Simulation summary

Q: What does DFT (PBEsol) give for Ge9C [Cm]?
A: The E_form is 0.2 eV atom⁻¹.

Q: What does MACE-MPA-0 (machine-learned potential) give for SnZnPt6 [P4/mmm]?
A: The E_form is -0.4 eV atom⁻¹.

Q: What does DFT (PBEsol) give for tetragonal SRO [I4/mcm] (+3.6% uniaxial strain parallel to [100])?
A: The c is 7.832 Å, the ρ is 6.514 g/cc, the nearest-neighbor distance averaged over all atoms is 2.088 Å, the shortest Ru–X distance (X in the first shell) is 1.958 Å, the longest center-to-vertex distance in the Ru coordination polyhedron is 1.995 Å and the avg. transverse strain ε_T is -1.132 %.
Measurements on unstrained SrRuO3 (orthorhombic, Pnma) find a density of 6.484 g/cm³.

Q: What does MACE-MPA-0 (machine-learned potential) give for Sr2RuSnO6 [C2/m] (-1% biaxial strain in the (100) plane)?
A: The V/N is 13 Å³/atom.

Task: estimate the Buckingham (force field) result for rutile TiO2 [P42/mnm] (+1% biaxial strain in the (001) plane, other dimensions held) (remark: without LO-TO splitting).
Answer: highest optical phonon frequency at Γ 834 cm-1
As measured, unstrained TiO2 (rutile, P42/mnm) has a highest zone-centre phonon of 826 cm⁻¹ (single crystal, B2g mode).

Task: estimate the PET-OMat-S (machine-learned potential) result for WGe2SiO8 [Cmm2].
Answer: lowest optical-branch frequency at the BZ center (negative for an imaginary mode) 152.5 cm-1

Task: estimate the DFT (PBEsol) result for Na6CS [Pmmm].
Answer: V/N 26 Å³/atom

Task: estimate the r2SCAN+D3(BJ)-ATM result for alpha-quartz silica ((0001) in-plane biaxial strain of +1%).
Answer: total energy per atom referenced to zero strain 0.751 meV atom⁻¹ and mean in-plane stress σ_∥ (positive = tensile) 0.935 GPa

Q: What does DFT (PBEsol) give for Al2GaBAs4 [Pmm2]?
A: The V/N is 20 Å³/atom.

Q: What does DFT (PBEsol) give for NiFeB2 [P21/m]?
A: The shortest Fe–X distance (X in the first shell) is 2.073 Å and the longest center-to-vertex distance in the Fe coordination polyhedron is 2.133 Å.

Q: What does SevenNet-l3i5 (machine-learned potential) give for hexagonal nickel(II) telluride ((0001) in-plane biaxial strain of -1%)?
A: The lowest optical-branch frequency at the BZ center (negative for an imaginary mode) is 33.31 cm-1.

Q: What does r2SCAN meta-GGA give for an ultrathin sheet of manganese(II) bromide (MnBr2) (biaxially strained in plane by +1.5%)?
A: The maximum local spin moment is 4.538 Bohr magnetons, the total energy per atom referenced to zero strain is 2.695 meV atom⁻¹ and the avg. in-plane σ_2D (tension > 0) is 0.647 N/m.